Calculated properties

[LAK on r2SCAN geometries] amorphous InGaZnO4, O atom (bonded to 2 In, 1 Ga and 1 Zn; 2.77 Å from the defect) at an O vacancy holding one H (charge +1; as H on metal; the missing O was bonded to 1 In, 1 Ga and 1 Zn; nearest metals In at 1.9 Å, Ga at 2.3 Å, Zn at 2.4 Å, In at 2.8 Å and In at 3.4 Å) (remark: such values missed their lab check; a learned potential made the glass): ¹⁷O quadrupolar coupling constant C_Q = -2.71 MHz
[HSE06 on r2SCAN geometries] amorphous In-Ga-Zn-O (In:Ga:Zn = 2:3:1), O atom (bonded to 1 In and 3 Ga at 1.94 to 2.20 Å), no defects, quench #2 (remark: such values missed their lab check; a learned potential made the glass): ¹⁷O quadrupolar coupling constant C_Q = 2.15 MHz
[DFT (r2SCAN)] amorphous In-Ga oxide (In:Ga = 3:1), O atom (bonded to 2 In and 1 Ga; 3.21 Å from the defect) at interstitial H (charge +1; as a hydroxyl; nearest metals In at 2.6 Å, In at 2.6 Å, Ga at 2.8 Å, In at 2.8 Å and In at 3.2 Å) (remark: such values missed their lab check; a learned potential made the glass; includes a lasting rearrangement of the glass): ¹⁷O quadrupolar coupling constant C_Q = 5.42 MHz, quadrupolar asymmetry = 0.34
[LAK on r2SCAN geometries] amorphous In-Ga-Zn oxide (In:Ga:Zn = 3:2:1), O atom (bonded to 3 In; 3.48 Å from the defect) at interstitial H (charge -1; as a hydroxyl; nearest metals Zn at 2.3 Å, In at 2.5 Å, Ga at 2.6 Å, In at 2.8 Å and In at 3.4 Å) (remark: such values missed their lab check; a learned potential made the glass; it may ionize in a larger cell; metals trap two of the electrons, and in HSE06 such forms are almost never as stable as charge +1): ¹⁷O quadrupolar coupling constant C_Q = 4.49 MHz
[r2SCAN with semicore states] amorphous In-Zn-O with In:Zn = 2:1, O atom (bonded to 3 In and 1 Zn at 2.09 to 2.21 Å), no defects, quench #2 (remark: such values missed their lab check; a learned potential made the glass; the sign means little, as η is near 1): ¹⁷O quadrupolar coupling constant C_Q = 2.29 MHz
[HSE06 on r2SCAN geometries] amorphous In-Ga-Zn-O (In:Ga:Zn = 1:4:1), O atom (bonded to 1 In and 2 Ga at 1.89 to 2.22 Å), no defects, quench #2 (remark: such values missed their lab check; a learned potential made the glass): ¹⁷O quadrupolar coupling constant C_Q = 5.07 MHz
[DFT (r2SCAN)] amorphous In-Ga-Zn-O (In:Ga:Zn = 5:1:3), O atom (bonded to 3 In and 1 Ga at 1.88 to 2.23 Å), no defects, quench #3 (remark: such values missed their lab check; a learned potential made the glass): ¹⁷O quadrupolar coupling constant C_Q = -2.33 MHz, quadrupolar asymmetry = 0.45
[DFT (r2SCAN)] amorphous In-Ga-Zn-O (In:Ga:Zn = 2:2:1), O atom (bonded to 3 Ga; 2.76 Å from the defect) at interstitial H (charge -1; as a hydroxyl; nearest metals Zn at 2.3 Å, Zn at 2.4 Å, Ga at 2.7 Å, Zn at 2.7 Å and Ga at 2.7 Å) (remark: such values missed their lab check; a learned potential made the glass; the structure isn't a minimum in HSE06; metals trap two of the electrons, and in HSE06 such forms are almost never as stable as charge +1): ¹⁷O quadrupolar coupling constant C_Q = 4.74 MHz, quadrupolar asymmetry = 0.20
[HSE06 on r2SCAN geometries] amorphous In-Ga-Zn oxide (In:Ga:Zn = 3:1:2), O atom (bonded to 1 In and 3 Zn; 3.48 Å from the defect) at an O vacancy (charge 0; the missing O was bonded to 3 In; nearest metals In at 1.3 Å, In at 1.9 Å, In at 2.6 Å, In at 3.6 Å and Zn at 3.8 Å) (remark: such values missed their lab check; a learned potential made the glass): ¹⁷O quadrupolar coupling constant C_Q = 1.58 MHz
[DFT (r2SCAN)] amorphous In-Ga-Zn-O (In:Ga:Zn = 1:3:2), O atom (bonded to 1 In and 3 Zn; 3.32 Å from the defect) at an O vacancy holding one H (charge +1; as H on metal; the missing O was bonded to 2 In, 1 Ga and 1 Zn; nearest metals Ga at 1.7 Å, In at 2.1 Å, In at 2.6 Å, Zn at 2.6 Å and Ga at 3.7 Å) (remark: such values missed their lab check; a learned potential made the glass): ¹⁷O quadrupolar coupling constant C_Q = -2.78 MHz, quadrupolar asymmetry = 0.45
[r2SCAN with semicore states] amorphous In-Ga-Zn-O (In:Ga:Zn = 2:1:2), O atom (bonded to 2 Ga and 1 Zn at 1.81 to 1.95 Å), no defects, quench #1 (remark: such values missed their lab check; a learned potential made the glass): ¹⁷O quadrupolar coupling constant C_Q = 5.18 MHz
[DFT (r2SCAN)] amorphous-phase In2O3, O atom (bonded to 4 In; to 3 In without the defect; 2.77 Å from the defect) at an O vacancy (charge +2; the missing O was bonded to 4 In; nearest metals In at 2.2 Å, In at 2.3 Å, In at 2.3 Å, In at 2.7 Å and In at 3.6 Å) (remark: such values missed their lab check; a learned potential made the glass; includes a lasting rearrangement of the glass): ¹⁷O quadrupolar coupling constant C_Q = -1.20 MHz, quadrupolar asymmetry = 0.52
[LAK on r2SCAN geometries] amorphous In-Zn oxide (In:Zn = 5:1), O atom (bonded to 5 In; to 4 In without the defect; 3.05 Å from the defect) at an O vacancy (charge +2; the missing O was bonded to 3 In and 1 Zn; nearest metals Zn at 2.5 Å, In at 2.6 Å, In at 2.7 Å, In at 2.7 Å and In at 3.0 Å) (remark: such values missed their lab check; a learned potential made the glass): ¹⁷O quadrupolar coupling constant C_Q = 2.10 MHz
[DFT (r2SCAN)] amorphous In-Ga-Zn-O (In:Ga:Zn = 1:1:4), O atom (bonded to 3 In and 1 Zn; 3.60 Å from the defect) at interstitial H (charge -1; as a hydroxyl; nearest metals Zn at 2.2 Å, Zn at 2.7 Å, In at 2.7 Å, Zn at 2.7 Å and Zn at 2.8 Å) (remark: such values missed their lab check; a learned potential made the glass; it may ionize in a larger cell; metals trap two of the electrons, and in HSE06 such forms are almost never as stable as charge +1): ¹⁷O quadrupolar coupling constant C_Q = -1.89 MHz, quadrupolar asymmetry = 0.17
[HSE06 on r2SCAN geometries] amorphous In-Ga-Zn-O (In:Ga:Zn = 1:1:2), O atom (bonded to 1 In and 3 Zn; 3.02 Å from the defect) at an O vacancy holding one H (charge +1; as H on metal; the missing O was bonded to 2 In and 2 Zn; nearest metals Zn at 1.9 Å, In at 2.1 Å, In at 2.5 Å, Zn at 3.0 Å and Ga at 3.4 Å) (remark: such values missed their lab check; a learned potential made the glass; the sign means little, as η is near 1): ¹⁷O quadrupolar coupling constant C_Q = -1.24 MHz
[DFT (r2SCAN)] amorphous In-Ga-Zn-O (In:Ga:Zn = 3:1:1), O atom (bonded to 1 In and 3 Zn; 2.66 Å from the defect) at an O vacancy holding one H (charge +1; as H on metal; the missing O was bonded to 1 In and 3 Zn; nearest metals In at 2.0 Å, Zn at 2.1 Å, Zn at 2.2 Å, Zn at 2.7 Å and Zn at 3.2 Å) (remark: such values missed their lab check; a learned potential made the glass): ¹⁷O quadrupolar coupling constant C_Q = 1.85 MHz, quadrupolar asymmetry = 0.43
[DFT (r2SCAN)] amorphous In-Ga-Zn-O (In:Ga:Zn = 1:3:6), O atom (of a hydroxyl; neighbours Zn at 1.95 Å (which has 4 O), Zn at 2.00 Å (4 O), Zn at 2.33 Å (5 O); H at 0.976 Å; 0.98 Å from the defect) at interstitial H (charge -1; as a hydroxyl; nearest metals Zn at 2.3 Å, Zn at 2.4 Å, Ga at 2.4 Å, Zn at 2.7 Å and Zn at 2.9 Å) (remark: such values missed their lab check; a learned potential made the glass; metals trap two of the electrons, and in HSE06 such forms are almost never as stable as charge +1): ¹⁷O quadrupolar coupling constant C_Q = -5.36 MHz, quadrupolar asymmetry = 0.22
[LAK on r2SCAN geometries] amorphous In-Zn-O with In:Zn = 1:3, O atom (bonded to 1 In and 3 Zn; 3.82 Å from the defect) at an O vacancy (charge 0; the missing O was bonded to 1 In and 3 Zn; nearest metals Zn at 1.4 Å, Zn at 1.8 Å, In at 2.0 Å, Zn at 2.5 Å and Zn at 3.1 Å) (remark: such values missed their lab check; a learned potential made the glass; the structure isn't a minimum in HSE06): ¹⁷O quadrupolar coupling constant C_Q = 4.97 MHz
[LAK on r2SCAN geometries] amorphous In-Zn-O with In:Zn = 1:1, O atom (bonded to 3 In and 1 Zn; 2.97 Å from the defect) at an O vacancy holding one H (charge +1; as H on metal; the missing O was bonded to 3 In and 1 Zn; nearest metals In at 2.0 Å, In at 2.3 Å, In at 2.5 Å, Zn at 2.6 Å and Zn at 2.6 Å) (remark: such values missed their lab check; a learned potential made the glass): ¹⁷O quadrupolar coupling constant C_Q = 1.35 MHz
[LAK on r2SCAN geometries] amorphous-phase Ga2O3, O atom (bonded to 3 Ga; 2.68 Å from the defect) (the higher in coupling of 2 such) at an O vacancy holding one H (charge -1; as H on metal; the missing O was bonded to 3 Ga; nearest metals Ga at 1.1 Å, Ga at 1.6 Å, Ga at 2.5 Å, Ga at 3.1 Å and Ga at 3.4 Å) (remark: such values missed their lab check; a learned potential made the glass; metals trap two of the electrons, and in HSE06 such forms are almost never as stable as charge +1): ¹⁷O quadrupolar coupling constant C_Q = 5.15 MHz
[LAK on r2SCAN geometries] amorphous In-Zn-O with In:Zn = 1:5, O atom (bonded to 2 In and 2 Zn; 3.06 Å from the defect) at an O vacancy holding two H (charge +2; as one H on metal and a hydroxyl; the missing O was bonded to 3 In; nearest metals In at 2.1 Å, In at 2.2 Å, In at 2.9 Å, Zn at 3.5 Å and In at 3.6 Å) (remark: such values missed their lab check; a learned potential made the glass): ¹⁷O quadrupolar coupling constant C_Q = -3.37 MHz
[DFT (r2SCAN)] amorphous In-Ga-O with In:Ga = 1:1, O atom (neighbours Ga at 1.81 Å (which has 4 O), In at 2.11 Å (5 O), In at 2.16 Å (5 O); 2.61 Å from the defect) at an O vacancy holding one H (charge +1; as H on metal; the missing O was bonded to 1 In and 3 Ga; nearest metals Ga at 1.8 Å, In at 2.0 Å, Ga at 2.5 Å, Ga at 2.7 Å and Ga at 3.0 Å) (remark: such values missed their lab check; a learned potential made the glass): ¹⁷O quadrupolar coupling constant C_Q = 5.84 MHz, quadrupolar asymmetry = 0.67